NiAu<sub>2</sub>Sb<sub>6</sub> (space group No. 162); HSE; calculated bandgap: 0.0 eV